First-principles data

Compound & Space group & Case & Method & Median mean free path (MFP) of heat-conducting phonons [nm] & Median heat-carrier speed [km s⁻¹] & Median phonon lifetime (heat-carrying modes) [ps] \\
\hline
type-II clathrate Ge & - & at 300 kelvin & DFT (r2SCAN) & 710 & 2.9 & 200 \\
NdAl3(BO3)4 & R32 & absolute temperature 300 K & DFT (r2SCAN) & 24 & 3.4 & 6.4 \\
Ca$_{2}$MgAs$_{2}$ & #36 & at 300 kelvin & r²SCAN+rVV10 & 24 & 2.6 & 9.1 \\
BiCuSe$_{2}$ & #62 & at 300 kelvin & r²SCAN+rVV10 & 47 & 1.3 & 30 \\
Ti3Ni4Sb4 & I-42m & at 600 K & DFT (r2SCAN) & 54 & 2.9 & 18 \\
Ba$_{2}$CuO$_{2}$Cl & #166 & at 300 kelvin & DFT (r2SCAN) & 17 & 1.8 & 9.1 \\
CaFe2O4-type BaDy$_{2}$O$_{4}$ & - & at 600 kelvin & DFT (r2SCAN) & 17 & 2.5 & 6.1 \\
SrAl2TeO6 & C2/c & at 300 K & DFT (r2SCAN) & 37 & 3.0 & 13 \\
La$_{2}$MgNiO$_{6}$ & #148 & at 300 kelvin & r²SCAN+U & 3.7 & 2.4 & 2.2 \\
BiRhSe & #198 & at 600 kelvin & DFT (r2SCAN) & 48 & 2.2 & 20 \\
Ni19Ge12 & C2 & at 300 K & DFT (r2SCAN) & 6.2 & 2.3 & 2.6 \\
SrMnSi$_{2}$O$_{6}$ & #15 & at 300 kelvin & r²SCAN+U & 15 & 3.1 & 4.8 \\
WCoZn2O6 & R3, No. 146 & absolute temperature 300 K & r²SCAN+U & 9.7 & 2.5 & 3.8 \\
MgS & #160 & at 600 kelvin & DFT (r2SCAN) & 26 & 3.2 & 6.9 \\
Dy3CuGeS7 & P63 & at 300 K & DFT (r2SCAN) & 40 & 2.3 & 15 \\
Sr$_{2}$FeNbO$_{6}$ & #14 & at 300 kelvin & r²SCAN+U & 3.2 & 2.7 & 1.6 \\
DyBi$_{2}$O$_{4}$Br & #123 & at 300 kelvin & DFT (r2SCAN) & 42 & 2.1 & 19 \\
Ba$_{2}$MgBi$_{2}$ & #36 & at 300 kelvin & r²SCAN+rVV10 & 25 & 1.3 & 18 \\
YAB (YAl$_{3}$(BO$_{3}$)$_{4}$) & - & at 300 kelvin & DFT (r2SCAN) & 19 & 3.6 & 5.4 \\
ZnMoN$_{2}$ & #194 & at 300 kelvin & DFT (r2SCAN) & 14 & 3.8 & 3.2 \\
ullmannite-type BiIrTe & - & at 300 kelvin & DFT (r2SCAN) & 110 & 2.1 & 44 \\
macedonite (PbTiO$_{3}$) & - & at 300 kelvin & DFT (r2SCAN) & 24 & 2.9 & 11 \\
BaMn$_{2}$O(PO$_{4}$)$_{2}$ & #5 & at 600 kelvin & r²SCAN+U & 5.3 & 2.5 & 2.4 \\
α-Al$_{2}$O$_{3}$ & #167 & at 300 kelvin & DFT (r2SCAN) & 49 & 6.1 & 6.7 \\
ZnCrN$_{2}$ & #33 & at 600 kelvin & DFT (r2SCAN) & 97 & 3.3 & 24 \\
In$_{6}$TeO$_{12}$ & #148 & at 300 kelvin & DFT (r2SCAN) & 69 & 3.1 & 19 \\
TeSe$_{5}$ & #5 & at 300 kelvin & r²SCAN+rVV10 & 14 & 1.7 & 8.0 \\
In$_{6}$IrO$_{12}$ & #148 & at 600 kelvin & DFT (r2SCAN) & 21 & 2.9 & 4.9 \\
AlSiO3 & P-31m & at 600 K & DFT (r2SCAN) & 42 & 5.8 & 6.7 \\
Ca$_{4}$NF$_{5}$ & #71 & at 600 kelvin & DFT (r2SCAN) & 3.8 & 3.1 & 1.3 \\
RbEu$_{2}$F$_{8}$ & #12 & at 300 kelvin & DFT (r2SCAN) & 10 & 2.1 & 4.5 \\
Ti$_{2}$Pt$_{2}$InBi & #122 & at 600 kelvin & DFT (r2SCAN) & 60 & 2.0 & 20 \\